DFT results

Task: estimate the DFT (r2SCAN) result for an O atom (bonded to 2 In and 1 Ga; 3.03 Å from the defect) at interstitial H (charge -1; as H on metal; nearest metals Ga at 1.6 Å, In at 2.1 Å, Zn at 2.9 Å, Zn at 3.4 Å and Zn at 3.4 Å) in amorphous In-Ga-Zn oxide (In:Ga:Zn = 1:2:1) (remark: not checked against measurements; a learned potential made the glass; usually not the lowest form at this charge; includes a lasting rearrangement of the glass; without the cell's charged background, about 0.2 eV higher per unit of positive charge; with the core hole its sign may differ).
Answer: O 1s BE shift (initial state only) vs. mean O BE of the defect-free film 0.46 eV and change in the atom's initial-state O 1s binding energy on introducing the defect -0.03 eV

Q: What does DFT (r2SCAN) give for an O atom (bonded to 3 Ga; 3.23 Å from the defect) at interstitial H (charge -1; as a hydroxyl; nearest metals Ga at 2.5 Å, Zn at 2.6 Å, Ga at 2.7 Å, Zn at 2.8 Å and Ga at 3.0 Å) in amorphous Ga-Zn-O with Ga:Zn = 5:1 (remark: not checked against measurements; a learned potential made the glass; metals trap two of the electrons; without the cell's charged background, about 0.2 eV higher per unit of positive charge; with the core hole its sign may differ)?
A: The O 1s BE shift (initial state only) vs. mean O BE of the defect-free film is -0.45 eV and the change in the atom's initial-state O 1s binding energy on introducing the defect is -0.22 eV.

Task: estimate the DFT (r2SCAN) result for an O atom (bonded to 3 In; 3.38 Å from the defect) at an O vacancy (charge +2; the missing O was bonded to 2 In and 2 Zn; nearest metals Zn at 2.3 Å, In at 2.4 Å, In at 2.4 Å, Zn at 2.7 Å and In at 3.8 Å) in amorphous In-Zn-O with In:Zn = 5:1 (remark: not checked against measurements; a learned potential made the glass; without the cell's charged background, about 0.2 eV higher per unit of positive charge; with the core hole its sign may differ).
Answer: O 1s BE shift (initial state only) vs. mean O BE of the defect-free film -0.23 eV and change in the atom's initial-state O 1s binding energy on introducing the defect 0.18 eV

Q: What does DFT (r2SCAN) give for an O atom (bonded to 4 Zn; 3.06 Å from the defect) at interstitial H (charge -1; as H on metal; nearest metals Zn at 1.7 Å, Zn at 1.7 Å, Zn at 2.6 Å, In at 2.6 Å and In at 3.3 Å) in amorphous In-Zn-O with In:Zn = 1:5 (remark: not checked against measurements; a learned potential made the glass; usually not the lowest form at this charge; without the cell's charged background, about 0.2 eV higher per unit of positive charge; with the core hole its sign may differ)?
A: The O 1s BE shift (initial state only) vs. mean O BE of the defect-free film is 0.57 eV and the change in the atom's initial-state O 1s binding energy on introducing the defect is 0.33 eV.

Q: What does DFT (r2SCAN) give for an O atom (bonded to 2 Ga and 1 Zn; 3.44 Å from the defect) at an O vacancy holding one H (charge +1; as H on metal; the missing O was bonded to 4 Zn; nearest metals Zn at 1.7 Å, Zn at 1.9 Å, Zn at 2.1 Å, Zn at 2.4 Å and Zn at 3.4 Å) in amorphous Ga-Zn-O with Ga:Zn = 1:2 (remark: not checked against measurements; a learned potential made the glass; without the cell's charged background, about 0.2 eV higher per unit of positive charge; with the core hole its sign may differ)?
A: The O 1s BE shift (initial state only) vs. mean O BE of the defect-free film is -0.03 eV and the change in the atom's initial-state O 1s binding energy on introducing the defect is -0.06 eV.

Task: estimate the DFT (r2SCAN) result for an O atom (bonded to 1 In, 1 Ga and 2 Zn; 3.96 Å from the defect) at an O vacancy holding two H (charge +2; as one H on metal and a hydroxyl; the missing O was bonded to 3 In and 1 Zn; nearest metals In at 2.0 Å, Zn at 2.3 Å, In at 2.4 Å, In at 2.8 Å and Zn at 2.8 Å) in a-In–Ga–Zn–O with cation ratio In:Ga:Zn = 2:1:3 (remark: not checked against measurements; a learned potential made the glass; without the cell's charged background, about 0.2 eV higher per unit of positive charge; with the core hole its sign may differ).
Answer: O 1s BE shift (initial state only) vs. mean O BE of the defect-free film 0.61 eV and change in the atom's initial-state O 1s binding energy on introducing the defect 0.53 eV

Task: estimate the DFT (r2SCAN) result for an O atom (bonded to 1 In and 2 Ga; 2.85 Å from the defect) at an O vacancy with one H 4.4 Å away (charge +1; as H on metal; the missing O was bonded to 1 In and 2 Ga; the metals nearest to the vacant site are Ga at 2.1 Å, Ga at 2.5 Å, In at 2.7 Å, In at 3.1 Å and Ga at 3.2 Å) in amorphous In-Ga oxide (In:Ga = 2:1) (remark: not checked against measurements; a learned potential made the glass; without the cell's charged background, about 0.2 eV higher per unit of positive charge; with the core hole its sign may differ).
Answer: O 1s BE shift (initial state only) vs. mean O BE of the defect-free film 0.01 eV and change in the atom's initial-state O 1s binding energy on introducing the defect 0.11 eV

Q: What does DFT (r2SCAN) give for an O atom (bonded to 3 Ga; 2.64 Å from the defect) at an O vacancy holding one H (charge -1; as H on metal; the missing O was bonded to 2 Ga and 2 Zn; nearest metals Ga at 1.8 Å, Zn at 2.1 Å, Zn at 2.1 Å, Ga at 2.4 Å and Ga at 3.3 Å) in amorphous Ga-Zn-O with Ga:Zn = 2:1 (remark: not checked against measurements; a learned potential made the glass; metals trap two of the electrons; includes a lasting rearrangement of the glass; without the cell's charged background, about 0.2 eV higher per unit of positive charge; with the core hole its sign may differ)?
A: The O 1s BE shift (initial state only) vs. mean O BE of the defect-free film is 0.10 eV and the change in the atom's initial-state O 1s binding energy on introducing the defect is -0.32 eV.

Q: What does DFT (r2SCAN) give for an O atom (neighbours Ga at 1.84 Å (which has 4 O), Ga at 1.88 Å (4 O), In at 2.26 Å (6 O); 3.8 Å from the defect) at an O vacancy holding one H (charge +1; as H on metal; the missing O was bonded to 3 Ga; nearest metals Ga at 1.5 Å, Ga at 1.9 Å, Ga at 3.4 Å, Ga at 3.6 Å and Ga at 3.6 Å) in amorphous In-Ga-O with In:Ga = 1:5 (remark: not checked against measurements; a learned potential made the glass; includes a lasting rearrangement of the glass; without the cell's charged background, about 0.2 eV higher per unit of positive charge; with the core hole its sign may differ)?
A: The O 1s BE shift (initial state only) vs. mean O BE of the defect-free film is 0.34 eV and the change in the atom's initial-state O 1s binding energy on introducing the defect is 0.74 eV.

Task: estimate the DFT (r2SCAN) result for an O atom (bonded to 2 In and 1 Ga; 3.38 Å from the defect) at interstitial H (charge +1; as a hydroxyl; nearest metals Ga at 2.5 Å, In at 2.6 Å, In at 2.8 Å, In at 2.8 Å and In at 3.1 Å) in amorphous In-Ga-Zn oxide (In:Ga:Zn = 2:3:1) (remark: not checked against measurements; a learned potential made the glass; without the cell's charged background, about 0.2 eV higher per unit of positive charge; with the core hole its sign may differ).
Answer: O 1s BE shift (initial state only) vs. mean O BE of the defect-free film -0.11 eV and change in the atom's initial-state O 1s binding energy on introducing the defect 0.33 eV

Task: estimate the DFT (r2SCAN) result for an O atom (bonded to 1 In and 3 Zn; 3.08 Å from the defect) at an O vacancy with one H 3.7 Å away (charge -1; as H on metal; the missing O was bonded to 2 In and 2 Zn; the metals nearest to the vacant site are Zn at 1.8 Å, In at 2.0 Å, Zn at 2.3 Å, In at 2.7 Å and In at 3.4 Å) in a-In–Ga–Zn–O with cation ratio In:Ga:Zn = 5:1:6 (remark: not checked against measurements; a learned potential made the glass; it may ionize in a larger cell; metals trap two of the electrons, and in HSE06 such forms are almost never as stable as charge +1; without the cell's charged background, about 0.2 eV higher per unit of positive charge; with the core hole its sign may differ).
Answer: O 1s BE shift (initial state only) vs. mean O BE of the defect-free film 0.20 eV and change in the atom's initial-state O 1s binding energy on introducing the defect -0.08 eV

Q: What does DFT (r2SCAN) give for an O atom (bonded to 3 Ga; 3.37 Å from the defect) at interstitial H (charge +1; as a hydroxyl; nearest metals Zn at 2.5 Å, Ga at 2.5 Å, Ga at 2.5 Å, Ga at 2.6 Å and Zn at 2.8 Å) in amorphous Ga-Zn-O with Ga:Zn = 1:1 (remark: not checked against measurements; a learned potential made the glass; includes a lasting rearrangement of the glass; without the cell's charged background, about 0.2 eV higher per unit of positive charge; with the core hole its sign may differ)?
A: The O 1s BE shift (initial state only) vs. mean O BE of the defect-free film is 0.24 eV and the change in the atom's initial-state O 1s binding energy on introducing the defect is -0.24 eV.

Task: estimate the DFT (r2SCAN) result for an O atom (bonded to 1 In and 2 Zn; to 1 In and 3 Zn without the defect; 3.58 Å from the defect) at interstitial H (charge +1; as a hydroxyl; nearest metals In at 2.6 Å, In at 2.7 Å, In at 3.0 Å, In at 3.1 Å and In at 3.1 Å) in amorphous In-Zn-O with In:Zn = 2:1 (remark: not checked against measurements; a learned potential made the glass; includes a lasting rearrangement of the glass; without the cell's charged background, about 0.2 eV higher per unit of positive charge; with the core hole its sign may differ).
Answer: O 1s BE shift (initial state only) vs. mean O BE of the defect-free film 0.08 eV and change in the atom's initial-state O 1s binding energy on introducing the defect -0.09 eV

Q: What does DFT (r2SCAN) give for an O atom (bonded to 3 In and 1 Ga; 2.69 Å from the defect) at an O vacancy (charge 0; the missing O was bonded to 3 In and 1 Ga; nearest metals Ga at 1.8 Å, In at 2.0 Å, In at 2.0 Å, In at 2.8 Å and In at 3.6 Å) in amorphous In-Ga oxide (In:Ga = 1:2) (remark: not checked against measurements; a learned potential made the glass; with the core hole its sign may differ)?
A: The O 1s BE shift (initial state only) vs. mean O BE of the defect-free film is 0.22 eV and the change in the atom's initial-state O 1s binding energy on introducing the defect is 0.10 eV.

Task: estimate the DFT (r2SCAN) result for an O atom (bonded to 3 In and 1 Zn; 2.69 Å from the defect) at interstitial H (charge +1; as a hydroxyl; nearest metals Ga at 2.3 Å, In at 2.5 Å, Zn at 2.5 Å, In at 2.8 Å and In at 3.4 Å) in amorphous InGaZnO4 (remark: not checked against measurements; a learned potential made the glass; includes a lasting rearrangement of the glass; without the cell's charged background, about 0.2 eV higher per unit of positive charge; with the core hole its sign may differ).
Answer: O 1s BE shift (initial state only) vs. mean O BE of the defect-free film -0.24 eV and change in the atom's initial-state O 1s binding energy on introducing the defect -0.16 eV

Task: estimate the DFT (r2SCAN) result for an O atom (neighbours Zn at 2.02 Å (which has 3 O), Zn at 2.04 Å (4 O), In at 2.12 Å (5 O), In at 2.18 Å (5 O); 2.82 Å from the defect) at an O vacancy holding one H (charge +1; as H on metal; the missing O was bonded to 2 In and 2 Zn; nearest metals In at 1.9 Å, Zn at 2.0 Å, Zn at 2.4 Å, In at 2.6 Å and Ga at 3.5 Å) in a-In–Ga–Zn–O with cation ratio In:Ga:Zn = 5:1:3 (remark: not checked against measurements; a learned potential made the glass; without the cell's charged background, about 0.2 eV higher per unit of positive charge; with the core hole its sign may differ).
Answer: O 1s BE shift (initial state only) vs. mean O BE of the defect-free film 0.50 eV and change in the atom's initial-state O 1s binding energy on introducing the defect 0.57 eV

Q: What does DFT (r2SCAN) give for an O atom (bonded to 1 In, 2 Ga and 1 Zn; 3.31 Å from the defect) at an O vacancy (charge +2; the missing O was bonded to 2 In, 1 Ga and 1 Zn; nearest metals Zn at 2.2 Å, In at 2.3 Å, In at 2.3 Å, Ga at 2.9 Å and Ga at 3.2 Å) in a-In–Ga–Zn–O with cation ratio In:Ga:Zn = 1:3:2 (remark: not checked against measurements; a learned potential made the glass; without the cell's charged background, about 0.2 eV higher per unit of positive charge; with the core hole its sign may differ)?
A: The O 1s BE shift (initial state only) vs. mean O BE of the defect-free film is 0.42 eV and the change in the atom's initial-state O 1s binding energy on introducing the defect is 0.46 eV.

Task: estimate the DFT (r2SCAN) result for an O atom (bonded to 2 In and 2 Zn; to 3 In and 1 Zn without the defect; 3.28 Å from the defect) at an O vacancy (charge 0; the missing O was bonded to 1 In and 3 Zn; nearest metals Zn at 1.6 Å, Zn at 1.8 Å, Zn at 1.8 Å, In at 2.6 Å and Zn at 3.1 Å) in amorphous In-Zn oxide (In:Zn = 1:3) (remark: not checked against measurements; a learned potential made the glass; with the core hole its sign may differ).
Answer: O 1s BE shift (initial state only) vs. mean O BE of the defect-free film 0.08 eV and change in the atom's initial-state O 1s binding energy on introducing the defect 0.03 eV

Task: estimate the DFT (r2SCAN) result for an O atom (bonded to 3 Ga; 3.27 Å from the defect) at an O vacancy holding one H (charge +1; as H on metal; the missing O was bonded to 1 In, 1 Ga and 1 Zn; nearest metals Ga at 2.1 Å, Zn at 2.1 Å, In at 2.7 Å, Ga at 2.7 Å and Zn at 3.1 Å) in a-In–Ga–Zn–O with cation ratio In:Ga:Zn = 1:4:1 (remark: not checked against measurements; a learned potential made the glass; without the cell's charged background, about 0.2 eV higher per unit of positive charge; with the core hole its sign may differ).
Answer: O 1s BE shift (initial state only) vs. mean O BE of the defect-free film 0.31 eV and change in the atom's initial-state O 1s binding energy on introducing the defect 0.24 eV

Task: estimate the DFT (r2SCAN) result for an O atom (bonded to 2 In, 1 Ga and 1 Zn; 3.57 Å from the defect) at an O vacancy (charge +2; the missing O was bonded to 2 In, 1 Ga and 1 Zn; nearest metals Zn at 2.2 Å, Ga at 2.3 Å, In at 2.5 Å, In at 2.5 Å and Ga at 3.2 Å) in a-In–Ga–Zn–O with cation ratio In:Ga:Zn = 4:1:1 (remark: not checked against measurements; a learned potential made the glass; includes a lasting rearrangement of the glass; without the cell's charged background, about 0.2 eV higher per unit of positive charge; with the core hole its sign may differ).
Answer: O 1s BE shift (initial state only) vs. mean O BE of the defect-free film 0.45 eV and change in the atom's initial-state O 1s binding energy on introducing the defect -0.10 eV

Task: estimate the DFT (r2SCAN) result for an O atom (bonded to 1 In and 3 Ga; 2.81 Å from the defect) at an O vacancy holding one H (charge -1; as H on metal; the missing O was bonded to 2 In and 2 Ga; nearest metals Ga at 1.6 Å, Ga at 1.7 Å, In at 2.5 Å, In at 2.9 Å and In at 3.5 Å) in a-In–Ga–Zn–O with cation ratio In:Ga:Zn = 3:2:1 (remark: not checked against measurements; a learned potential made the glass; metals trap two of the electrons, and in HSE06 such forms are almost never as stable as charge +1; includes a lasting rearrangement of the glass; without the cell's charged background, about 0.2 eV higher per unit of positive charge; with the core hole its sign may differ).
Answer: O 1s BE shift (initial state only) vs. mean O BE of the defect-free film 0.53 eV and change in the atom's initial-state O 1s binding energy on introducing the defect 0.00 eV

Q: What does DFT (r2SCAN) give for an O atom (of a hydroxyl; neighbours In at 2.07 Å (which has 6 O), In at 2.17 Å (5 O); H at 0.979 Å; 0.98 Å from the defect) at interstitial H (charge +1; as a hydroxyl; nearest metals In at 2.5 Å, In at 2.5 Å, In at 2.7 Å, Zn at 3.0 Å and In at 3.3 Å) in a-In–Ga–Zn–O with cation ratio In:Ga:Zn = 2:1:2 (remark: not checked against measurements; a learned potential made the glass; without the cell's charged background, about 0.2 eV higher per unit of positive charge; with the core hole its sign may differ)?
A: The O 1s BE shift (initial state only) vs. mean O BE of the defect-free film is 0.40 eV and the change in the atom's initial-state O 1s binding energy on introducing the defect is 0.89 eV.

Q: What does DFT (r2SCAN) give for an O atom (bonded to 1 In, 2 Ga and 1 Zn; 2.83 Å from the defect) at an O vacancy holding one H (charge -1; as H on metal; the missing O was bonded to 1 In and 2 Zn; nearest metals Zn at 1.6 Å, Zn at 1.8 Å, In at 1.8 Å, In at 2.8 Å and Zn at 2.8 Å) in a-In–Ga–Zn–O with cation ratio In:Ga:Zn = 1:1:4 (remark: not checked against measurements; a learned potential made the glass; metals trap two of the electrons, and in HSE06 such forms are almost never as stable as charge +1; without the cell's charged background, about 0.2 eV higher per unit of positive charge; with the core hole its sign may differ)?
A: The O 1s BE shift (initial state only) vs. mean O BE of the defect-free film is 0.32 eV and the change in the atom's initial-state O 1s binding energy on introducing the defect is 0.06 eV.

Task: estimate the DFT (r2SCAN) result for an O atom (bonded to 1 In, 1 Ga and 1 Zn; to 1 In, 1 Ga and 2 Zn without the defect; 2.65 Å from the defect) at two interstitial H from a split H2 (charge 0; as one H on metal and a hydroxyl; the metals nearest to either H are Zn at 1.6 Å, Zn at 1.9 Å, Ga at 2.3 Å, Zn at 2.5 Å and In at 2.7 Å) in amorphous In-Ga-Zn oxide (In:Ga:Zn = 3:1:2) (remark: not checked against measurements; a learned potential made the glass; includes a lasting rearrangement of the glass; with the core hole its sign may differ).
Answer: O 1s BE shift (initial state only) vs. mean O BE of the defect-free film 0.17 eV and change in the atom's initial-state O 1s binding energy on introducing the defect -0.42 eV